{"compound": "tantalum disilicide", "space_group": "C2/m", "system": "at the lattice parameters of TaAs2", "method": "SOGGA", "density of states within about 0.2 eV of the Fermi level [states/eV per atom]": 0.598}
{"compound": "SrCu", "space_group": "Pm-3m", "method": "DFT-LDA", "density of states within about 0.2 eV of the Fermi level [states/eV per atom]": 0.824, "mean Fermi velocity [10⁵ m/s]": 5.671}
{"compound": "TiTa3CN3", "space_group": "P3m1", "method": "rSCAN", "density of states within about 0.2 eV of the Fermi level [states/eV per atom]": 0.404}
{"compound": "Rh3IrAl4", "space_group": "P4/mmm", "method": "HSE06 hybrid DFT", "density of states within about 0.2 eV of the Fermi level [states/eV per atom]": 0.161, "shear modulus (Hill average) [GPa]": 128.4, "Young's modulus (Hill average) [GPa]": 324.2, "elastic constant C11 [GPa]": 398.0, "elastic constant C12 [GPa]": 142.1, "elastic constant C13 [GPa]": 145.2}
{"compound": "LiMn2Rh3", "space_group": "P4/mmm", "method": "r2SCAN meta-GGA", "density of states within about 0.2 eV of the Fermi level [states/eV per atom]": 0.904, "spin polarisation near the Fermi level [%]": 60.42, "largest spin moment on one atom [μB]": 3.668}
{"compound": "LiLaRu2O6", "space_group": "P4/mmm", "method": "r2SCAN meta-GGA", "density of states within about 0.2 eV of the Fermi level [states/eV per atom]": 0.628}
{"compound": "Mn2C", "space_group": "Pnnm", "method": "DFT (PBEsol)", "density of states within about 0.2 eV of the Fermi level [states/eV per atom]": 1.213, "spin polarisation near the Fermi level [%]": 39.51, "largest spin moment on one atom [μB]": 1.523}
{"compound": "Hf4FeCuP2", "space_group": "Pm", "method": "BEEF-vdW", "density of states within about 0.2 eV of the Fermi level [states/eV per atom]": 0.631}
{"compound": "Ti4Si3Ge", "space_group": "P2/m", "system": "under uniaxial strain of +4.5% in the [100] direction", "method": "DFT-LDA", "density of states within about 0.2 eV of the Fermi level [states/eV per atom]": 0.619}
{"compound": "CuSnZn2O4", "space_group": "Imm2", "system": "under an applied pressure of 8 GPa", "method": "rev-vdW-DF2", "density of states within about 0.2 eV of the Fermi level [states/eV per atom]": 0.416}
{"compound": "Pt2AgCuAl6", "space_group": "P3m1", "method": "DFT (PBEsol)", "density of states within about 0.2 eV of the Fermi level [states/eV per atom]": 0.208}
{"compound": "Sr2Pt3LiAs4", "space_group": "P-4m2", "system": "at the lattice parameters of Sr2Pt3LiSb4", "method": "vdW-DF-C09", "remark": "doubtful", "density of states within about 0.2 eV of the Fermi level [states/eV per atom]": 0.376}